Calculated properties

| crystal | system | theory | remark | result |
|---|---|---|---|---|
| pristine Cu(111) | ordered monolayer of the phosphonic acid C12H27O3P (R-PO(OH)2 → RPO3H* + ½ H2, R = dodecyl), surface density 4.55 molecules per nm², 1 in each cell | rev-vdW-DF2 | not checked against measurements | average reaction energy per adsorbate (uncoated surface and gas as reference, negative = favourable) -2.24 eV; areal reaction energy ΔE/A (uncoated surface and gas as reference, ΔE < 0 favorable) -10.2 eV/nm²; substrate work function before coating 5.06 eV |
| clean Cu2O(111) | ordered monolayer of the carboxylic acid C12H22O2 (R-COOH → RCOO* + H*, R = undec-10-enyl, H* on a surface anion), surface density 4.84 molecules per nm², 3 in each cell | r2SCAN+rVV10 on rev-vdW-DF2 geometries | not checked against measurements; a non-stoichiometric surface may be more stable; not every molecule is bonded to the surface; protons moved, so the layer isn't quite the equation's product; includes a rearrangement of the surface | average reaction energy per adsorbate (uncoated surface and gas as reference, negative = favourable) -2.22 eV |
| clean (0001) facet of α-phase Al2O3 | ordered monolayer of the phosphonic acid C6H7O3P (R-PO(OH)2 → RPO3H* + H*, R = phenyl, H* on a surface anion), surface density 2.56 molecules per nm², 1 in each cell | optB88-vdW on rev-vdW-DF2 geometries | not checked against measurements; protons moved, so the layer isn't quite the equation's product; includes a rearrangement of the surface | average reaction energy per adsorbate (uncoated surface and gas as reference, negative = favourable) -4.88 eV |
| clean TiN(100) | ordered monolayer of the phosphonic acid C18H39O3P (R-PO(OH)2 → RPO3* + H2, R = octadecyl), surface density 3.2 molecules per nm², 2 in each cell | optB88-vdW on rev-vdW-DF2 geometries | not checked against measurements | average reaction energy per adsorbate (uncoated surface and gas as reference, negative = favourable) -5.28 eV |
| bare Ru(0001) | ordered monolayer of the sulfonic acid C4H10O3S (R-SO3H → RSO3* + ½ H2, R = butyl), 3.97 molecules per nm², 1 per cell | r2SCAN+rVV10 on rev-vdW-DF2 geometries | not checked against measurements | average reaction energy per adsorbate (uncoated surface and gas as reference, negative = favourable) -2.37 eV; substrate work function before coating 5.17 eV |
| pristine Ag(111) | ordered monolayer of the thiol C8H18S (R-SH → RS* + ½ H2, R = octyl), surface density 3.97 molecules per nm², 2 in each cell | BEEF-vdW on rev-vdW-DF2 geometries | not checked against measurements; without the metal adatoms that real thiolates bind | average reaction energy per adsorbate (uncoated surface and gas as reference, negative = favourable) -0.75 eV |
| pristine Co(0001) | ordered monolayer of the carboxylic acid C13H26O2 (R-COOH → RCOO* + ½ H2, R = dodecyl), surface density 5.44 molecules per nm², 2 in each cell | rev-vdW-DF2 | not checked against measurements | average reaction energy per adsorbate (uncoated surface and gas as reference, negative = favourable) -1.94 eV; areal reaction energy ΔE/A (uncoated surface and gas as reference, ΔE < 0 favorable) -10.6 eV/nm²; substrate work function before coating 5.23 eV |
| Si(100)-(2×1), with one H on each dimer atom | ordered monolayer of the alkyne C12H5F17 (Si-H* + R-C≡CH → Si-CH=CHR*, R = 1H,1H,2H,2H-perfluorodecyl), 2.26 molecules per nm², 2 per cell | BEEF-vdW on rev-vdW-DF2 geometries | not checked against measurements | average reaction energy per adsorbate (uncoated surface and gas as reference, negative = favourable) -2.75 eV |
| pristine (-111) facet of monoclinic-phase HfO2 | ordered monolayer of the carboxylic acid C7H6O2 (R-COOH → RCOO* + H*, R = phenyl, H* on a surface anion), surface density 4.58 molecules per nm², 2 in each cell | r2SCAN+rVV10 on rev-vdW-DF2 geometries | not checked against measurements | average reaction energy per adsorbate (uncoated surface and gas as reference, negative = favourable) -2.62 eV |
| pristine Mo(110) | ordered monolayer of the carboxylic acid C12H24O2 (R-COOH → RCOO* + ½ H2, R = undecyl), surface density 4.77 molecules per nm², 1 in each cell | r2SCAN+rVV10 on rev-vdW-DF2 geometries | not checked against measurements; a carboxylate has bent over, and binds through its carbon too | average reaction energy per adsorbate (uncoated surface and gas as reference, negative = favourable) -3.32 eV |
| α-quartz SiO2(0001) with 9.7 geminal silanols per nm² | ordered monolayer of the silanetriol C6H8O3Si (O-H* + R-Si(OH)3 → O-Si(OH)2R* + H2O, R = phenyl), 3.25 molecules per nm², 2 per cell | optB88-vdW on rev-vdW-DF2 geometries | not checked against measurements; the silanes aren't cross-linked | average reaction energy per adsorbate (uncoated surface and gas as reference, negative = favourable) -0.88 eV |
| pristine W(110) | ordered monolayer of the thiol C4H10S (R-SH → RS* + ½ H2, R = butyl), surface density 4.04 molecules per nm², 2 in each cell | optB88-vdW on rev-vdW-DF2 geometries | not checked against measurements | average reaction energy per adsorbate (uncoated surface and gas as reference, negative = favourable) -2.68 eV |
| β-Si3N4(0001) surface with 6.0 OH/nm² and 6.0 NH/nm² | ordered monolayer of the silanetriol C4H12O3Si (O-H* + R-Si(OH)3 → O-Si(OH)2R* + H2O, R = butyl), surface density 4 molecules per nm², 2 in each cell | BEEF-vdW on rev-vdW-DF2 geometries | not checked against measurements; the silanes aren't cross-linked | average reaction energy per adsorbate (uncoated surface and gas as reference, negative = favourable) -0.47 eV |
| pristine Pt(111) | ordered monolayer of the thiol C6H6S (R-SH → RS* + ½ H2, R = phenyl), surface density 4.28 molecules per nm², 2 in each cell | BEEF-vdW on rev-vdW-DF2 geometries | not checked against measurements | average reaction energy per adsorbate (uncoated surface and gas as reference, negative = favourable) -1.05 eV; substrate work function before coating 5.92 eV |
| clean (101) facet of anatase-phase TiO2 | ordered monolayer of the alcohol C8H18O (R-OH → RO* + H*, R = octyl, H* on a surface anion), surface density 2.58 molecules per nm², 1 in each cell | BEEF-vdW on rev-vdW-DF2 geometries | not checked against measurements; protons moved, so the layer isn't quite the equation's product | average reaction energy per adsorbate (uncoated surface and gas as reference, negative = favourable) -1.21 eV |
| clean GaN(10-10) | ordered monolayer of the thiol C8H18S (R-SH → RS* + H*, R = octyl, H* on a surface anion), surface density 3.04 molecules per nm², 1 in each cell | rev-vdW-DF2 | not checked against measurements | average reaction energy per adsorbate (uncoated surface and gas as reference, negative = favourable) -3.35 eV; areal reaction energy ΔE/A (uncoated surface and gas as reference, ΔE < 0 favorable) -10.2 eV/nm² |
| 4H-SiC(0001), with one OH on each top Si atom | ordered monolayer of the aminosilane C22H49NSi (O-H* + R-SiMe2(NMe2) → O-SiMe2R* + HNMe2, R = octadecyl), 2.44 molecules per nm², 1 per cell | BEEF-vdW on rev-vdW-DF2 geometries | not checked against measurements; on the hexagonally stacked one of this polytype's two terraces | average reaction energy per adsorbate (uncoated surface and gas as reference, negative = favourable) -0.90 eV |
| bare Au(111) | ordered monolayer of the alkyne C10H18 (R-C≡CH → RCC* + ½ H2, R = octyl), 3.92 molecules per nm², 2 per cell | r2SCAN+rVV10 on rev-vdW-DF2 geometries | not checked against measurements; without the herringbone reconstruction | average reaction energy per adsorbate (uncoated surface and gas as reference, negative = favourable) -0.52 eV; substrate work function before coating 5.30 eV |
| pristine (-111) facet of monoclinic-phase ZrO2 | ordered monolayer of the sulfonic acid C18H38O3S (R-SO3H → RSO3* + H*, R = octadecyl, H* on a surface anion), surface density 2.25 molecules per nm², 1 in each cell | rev-vdW-DF2 | not checked against measurements | average reaction energy per adsorbate (uncoated surface and gas as reference, negative = favourable) -4.39 eV; areal reaction energy ΔE/A (uncoated surface and gas as reference, ΔE < 0 favorable) -9.9 eV/nm² |
| pristine Rh(111) | ordered monolayer of the thiol C18H38S (R-SH → RS* + ½ H2, R = octadecyl), surface density 4.6 molecules per nm², 2 in each cell | BEEF-vdW on rev-vdW-DF2 geometries | not checked against measurements | average reaction energy per adsorbate (uncoated surface and gas as reference, negative = favourable) -2.69 eV; substrate work function before coating 5.36 eV |
| bare rutile SnO2(110) | ordered monolayer of the thiol C4H10S (R-SH → RS* + H*, R = butyl, H* on a surface anion), 4.66 molecules per nm², 2 per cell | BEEF-vdW on rev-vdW-DF2 geometries | not checked against measurements; sensitive to the slab's thickness; the slab's gap closes, so charge may pass between its sides | average reaction energy per adsorbate (uncoated surface and gas as reference, negative = favourable) -1.11 eV |
| pristine (001) facet of monoclinic-phase WO3 | ordered monolayer of the phosphonic acid C6H7O3P (R-PO(OH)2 → RPO3H* + H*, R = phenyl, H* on a surface anion), surface density 1.84 molecules per nm², 1 in each cell | optB88-vdW on rev-vdW-DF2 geometries | not checked against measurements; protons moved, so the layer isn't quite the equation's product | average reaction energy per adsorbate (uncoated surface and gas as reference, negative = favourable) -2.44 eV |